DFT results

Formula, System, Theory, Remark, Transition level above valence band of 4H-SiC (+2/+1) [eV], Transition level above valence band of 4H-SiC (+1/0) [eV], Transition level above valence band of 4H-SiC (0/-1) [eV]
a Si vacancy near the interface of nitrided SiO2 on the polar faces of 4H-SiC, "6.4 Å into the 4H-SiC from interface 2, the C face, (000-1), of 4H-SiC against nitrided SiO2, at a site bonded to 4 C", HISS, one site in one model; the defect moves or rebonds away from this site; the same calculation in HSE06 missed its lab check, 1.52, 2.30, 1.95